Q: What does HSE06 give for the (101) surface of Ir3Si in I4/mcm (8.7 Å film) (remark: doubtful: it includes the strain energy of another functional's geometry)?
A: The specific surface energy is 2.62 J/m².